DFT results

PBE+D3(BJ) predicts that a two-dimensional crystal of 2H-tantalum(IV) sulfide (2L) has a mean distance to the closest neighbouring atom of 2.470 angstrom, a vertical distance between the top and bottom atoms of 9.033 angstrom and an avg. interlayer spacing of 5.888 angstrom.
PBEsol gives the (100) surface of PrNi2B2C in I4/mmm (7.2 Å film) a mean distance to the closest neighbouring atom of 1.834 angstrom, a film thickness measured between the outermost atomic centers of 5.541 angstrom and a separation of the closest pair of atoms of 1.462 angstrom.
PBE predicts that the (001) facet of AuCuFe2Bi2 in P-4m2 (7.6 Å thick film) has a mean distance to the closest neighbouring atom of 2.704 angstrom, a film thickness measured between the outermost atomic centers of 5.177 angstrom and a separation of the closest pair of atoms of 2.631 angstrom.
r²SCAN gives the (100) facet of PbFCl-type SrFBr (4.2 Å thick film) a mean distance to the closest neighbouring atom of 2.648 angstrom, a film thickness measured between the outermost atomic centers of 3.415 angstrom and a separation of the closest pair of atoms of 2.429 angstrom.
PBEsol predicts that the (10-10) facet of manganese antimonide in P63/mmc (3.4 Å thick film) has a mean distance to the closest neighbouring atom of 2.642 angstrom, a film thickness measured between the outermost atomic centers of 2.076 angstrom and a separation of the closest pair of atoms of 2.642 angstrom.
LDA gives the (101) facet of Zn2GeS4 in I-42m (4.7 Å thick film) a mean distance to the closest neighbouring atom of 2.193 angstrom, a film thickness measured between the outermost atomic centers of 3.533 angstrom and a separation of the closest pair of atoms of 2.171 angstrom.
PBEsol predicts that the (10-10) facet of delta′-niobium mononitride (5.1 Å thick film) has a mean distance to the closest neighbouring atom of 2.115 angstrom, a film thickness measured between the outermost atomic centers of 3.781 angstrom and a separation of the closest pair of atoms of 2.100 angstrom.
PBEsol predicts that the (010) facet of GeSi3C3Sn in Cm (3.4 Å thick film) has a mean distance to the closest neighbouring atom of 1.903 angstrom, a film thickness measured between the outermost atomic centers of 2.693 angstrom and a separation of the closest pair of atoms of 1.686 angstrom.
PBEsol gives the (11-20) facet of YAlN2 in R-3m (9.6 Å thick film) a mean distance to the closest neighbouring atom of 1.998 angstrom, a film thickness measured between the outermost atomic centers of 8.715 angstrom and a separation of the closest pair of atoms of 1.892 angstrom.
PBEsol gives the (010) facet of MgIn2 in C2/m (8.7 Å thick film) a mean distance to the closest neighbouring atom of 3.170 angstrom, a film thickness measured between the outermost atomic centers of 6.572 angstrom and a separation of the closest pair of atoms of 3.147 angstrom.
PBEsol predicts that the (101) surface of Ce2BiO2 in I4/mmm (7.6 Å film) has a mean distance to the closest neighbouring atom of 2.425 angstrom, a film thickness measured between the outermost atomic centers of 5.932 angstrom and a separation of the closest pair of atoms of 2.172 angstrom.
PBEsol gives the (010) facet of La2PtAu in Amm2 (5.9 Å thick film) a mean distance to the closest neighbouring atom of 2.928 angstrom, a film thickness measured between the outermost atomic centers of 3.869 angstrom and a separation of the closest pair of atoms of 2.795 angstrom.
PBE predicts that the (110) surface of Na2HgO2 in I4/mmm (4.9 Å film) has a mean distance to the closest neighbouring atom of 2.126 angstrom, a film thickness measured between the outermost atomic centers of 2.598 angstrom and a separation of the closest pair of atoms of 1.991 angstrom.
PBEsol predicts that the (110) facet of β-nickel monoaluminide (6.1 Å thick film) has a mean distance to the closest neighbouring atom of 2.434 angstrom, a film thickness measured between the outermost atomic centers of 4.231 angstrom and a separation of the closest pair of atoms of 2.384 angstrom.
PBE predicts that the (100) facet of WRuN in P4/nmm (4.2 Å thick film) has a mean distance to the closest neighbouring atom of 2.013 angstrom, a film thickness measured between the outermost atomic centers of 3.185 angstrom and a separation of the closest pair of atoms of 1.921 angstrom.
PBEsol gives the (101) facet of CsFe2As2 in I4/mmm (3.6 Å thick film) a mean distance to the closest neighbouring atom of 2.560 angstrom, a film thickness measured between the outermost atomic centers of 2.696 angstrom and a separation of the closest pair of atoms of 2.298 angstrom.
PBEsol gives the (001) surface of anatase-type ZrO2 in I41/amd (5.3 Å film) a mean distance to the closest neighbouring atom of 2.064 angstrom, a film thickness measured between the outermost atomic centers of 3.683 angstrom and a separation of the closest pair of atoms of 2.058 angstrom.
PBEsol gives the (010) facet of HfTa2Nb2C5 in Imm2 (9.0 Å thick film) a mean distance to the closest neighbouring atom of 2.146 angstrom, a film thickness measured between the outermost atomic centers of 6.808 angstrom and a separation of the closest pair of atoms of 2.039 angstrom.
PBE predicts that a sheet of Ge4H (with Br for the outermost H) has a mean distance to the closest neighbouring atom of 2.427 angstrom, a vertical distance between the top and bottom atoms of 15.45 angstrom and a shortest interatomic distance between a substituted site and the remainder of the film of 2.334 angstrom.
PBEsol gives the (100) facet of Sc2AlN3 in C2/m (9.2 Å thick film) a mean distance to the closest neighbouring atom of 2.043 angstrom, a film thickness measured between the outermost atomic centers of 7.675 angstrom and a separation of the closest pair of atoms of 1.949 angstrom.
PBEsol predicts that the (11-20) surface of WC-type VN in P-6m2 (8.1 Å film) has a mean distance to the closest neighbouring atom of 1.976 angstrom, a film thickness measured between the outermost atomic centers of 6.573 angstrom and a separation of the closest pair of atoms of 1.886 angstrom.
PBE+D3(BJ) predicts that a two-dimensional crystal of SnPtS2Se2 in Pm (2L) has a mean distance to the closest neighbouring atom of 2.478 angstrom, a vertical distance between the top and bottom atoms of 8.323 angstrom and an avg. interlayer spacing of 5.397 angstrom.
PBEsol gives the (10-11) surface of LaCu2 in P6/mmm (5.3 Å film) a mean distance to the closest neighbouring atom of 2.547 angstrom, a film thickness measured between the outermost atomic centers of 3.119 angstrom and a separation of the closest pair of atoms of 2.445 angstrom.
LDA gives the (100) surface of B3N2P in Imm2 (5.5 Å film) a mean distance to the closest neighbouring atom of 1.557 angstrom, a film thickness measured between the outermost atomic centers of 4.946 angstrom and a separation of the closest pair of atoms of 1.466 angstrom.
PBEsol gives the (100) facet of RuNi3 in Pmmn (6.2 Å thick film) a mean distance to the closest neighbouring atom of 2.455 angstrom, a film thickness measured between the outermost atomic centers of 4.049 angstrom and a separation of the closest pair of atoms of 2.434 angstrom.
PBE gives the (110) facet of CoCu2 in Fm-3m (3.9 Å thick film) a mean distance to the closest neighbouring atom of 2.395 angstrom, a film thickness measured between the outermost atomic centers of 2.340 angstrom and a separation of the closest pair of atoms of 2.395 angstrom.
PBEsol predicts that a sheet of SnPbO2 has a mean distance to the closest neighbouring atom of 2.236 angstrom, a vertical distance between the top and bottom atoms of 2.525 angstrom, a cell parameter a of 5.458 angstrom, a unit-cell parameter b of 5.475 angstrom, an average distance between Pb and its 4 nearest neighbours of 2.335 angstrom and an average distance between Sn and its 4 nearest neighbours of 2.203 angstrom.
PBEsol gives a thin (001)-oriented layer of ZnPt (about 7 Å thick, with cadmium in place of the outermost platinum) a mean distance to the closest neighbouring atom of 2.528 angstrom, a vertical distance between the top and bottom atoms of 6.103 angstrom and a shortest interatomic distance between a substituted site and the remainder of the film of 2.566 angstrom.
PBE predicts that the (100) facet of InAg3 in I4/mmm (6.3 Å thick film) has a mean distance to the closest neighbouring atom of 2.937 angstrom, a film thickness measured between the outermost atomic centers of 4.586 angstrom and a separation of the closest pair of atoms of 2.909 angstrom.
PBE gives the (010) facet of InGaAlAs3 in Imm2 (10.4 Å thick film) a mean distance to the closest neighbouring atom of 2.508 angstrom, a film thickness measured between the outermost atomic centers of 8.981 angstrom and a separation of the closest pair of atoms of 2.437 angstrom.
PBE predicts that the (001) facet of ordered Hf0.5Ti0.5O2 in P2/c (7.7 Å thick film) has a mean distance to the closest neighbouring atom of 1.943 angstrom, a film thickness measured between the outermost atomic centers of 6.111 angstrom and a separation of the closest pair of atoms of 1.823 angstrom.
PBE predicts that the (110) facet of AgPS3 in C2/m (11.3 Å thick film) has a mean distance to the closest neighbouring atom of 2.138 angstrom, a film thickness measured between the outermost atomic centers of 9.420 angstrom and a separation of the closest pair of atoms of 1.990 angstrom.